Simulation summary

crystal  symmetry  case  method  remark  result
Pt$_2$Ga  Pmma  (6 1 0) surface plane  r²SCAN  -  γ$_{surf}$ 1.5 J/m2
cubic Laves phase SrPd$_2$  -  (3 3 1) surface plane  r²SCAN  -  γ$_{surf}$ 1.1 J/m2
KLa2Se3  P-3m1  -  r²SCAN+rVV10  -  Wulff shape elongation 1; degree of flatness of the equilibrium particle shape 1.18; area fraction of the dominant facet family in the Wulff shape 78 %; surface energy weighted by Wulff facet area fractions 0.55 J/m2; E$_f$ of a 5 nm nanoparticle -1.990 eV/atom; equilibrium morphology sphericity 0.84
TiAl$_2$Si  I$\bar{4}$m2  -  r²SCAN  -  surface energy weighted by Wulff facet area fractions 1.445 J/m2; degree of flatness of the equilibrium particle shape 1; Wulff shape elongation 1.13; equilibrium morphology sphericity 0.92; E$_f$ of a 5 nm nanoparticle -0.247 eV/atom
Ag$_2$Te$_2$Se  R$\bar{3}$m  (1 1 0) surface plane  r²SCAN+rVV10  -  γ$_{surf}$ 0.4 J/m2
Fe$_7$Ni$_2$  P$\bar{3}$m1  -  r²SCAN  -  V/N 12 Å³ per atom
LiCaN  Pnma  -  r²SCAN  -  V/N 14 Å³ per atom
Ba2W3O10  C2/m  -  r²SCAN+rVV10  -  incompressibility 137 GPa
LiBaLuS$_3$  C2/m  (2 0 $\bar{1}$) surface plane  r²SCAN  -  γ$_{surf}$ 0.6 J/m2
Zr$_3$PtC  Cmcm  -  r²SCAN  -  shear modulus G 80 GPa; Young's modulus E 207 GPa
La$_2$Rh$_3$Al$_5$  Ibam  (0 1 1) surface plane  r²SCAN  -  electron work function 3.6 eV
Cu$_4$ZnP$_{10}$  R3m  -  r²SCAN  -  magnetic moment per atom 0.0 μB/atom
HfTa$_2$C$_3$  Immm  -  r²SCAN  -  formation energy from the elements -0.8 eV/atom
Mg4HgS5  R3m  -  r²SCAN  -  degree of flatness of the equilibrium particle shape 1; surface energy weighted by Wulff facet area fractions 0.57 J/m2; equilibrium morphology sphericity 0.90
Al$_3$SiCN$_3$  P3m1  (11$\bar{2}$0) surface plane  r²SCAN  -  ionization energy 5.2 eV
TiTa$_8$  I4/mmm  (3 0 1) surface plane  r²SCAN  -  electron work function 4.8 eV
TiSn$_9$O$_{20}$  C2/m  -  r²SCAN  -  theoretical energy gap 2.2 eV
ordered Hf$_{2.5}$Zr$_{1.5}$N  Ibam  (0 3 1) surface plane  r²SCAN  -  γ$_{surf}$ 1.8 J/m2
Pt$_9$Cu$_3$B$_5$  P$\bar{6}$2m  -  r²SCAN  -  V/N 12 Å³ per atom
LiSrP  P63/mmc  -  HSE  -  theoretical minimum direct band gap 2.18 eV; theoretical band gap with SOC 2.04 eV
cubic In$_2$Ge$_2$O$_7$  -  (3 3 1) surface plane  r²SCAN  may be polar  γ$_{surf}$ 1.5 J/m2
ZrIrIn  P-62m  -  r²SCAN+rVV10  -  V/N 19 Å³ per atom
Ta$_{11}$PdSi$_{24}$  C2  (1 1 0) surface plane  r²SCAN  -  γ$_{surf}$ 2.0 J/m2
ZnHfN$_2$  Pna2$_1$  (1 1 0) surface plane  r²SCAN+rVV10  -  γ$_{surf}$ 1.9 J/m2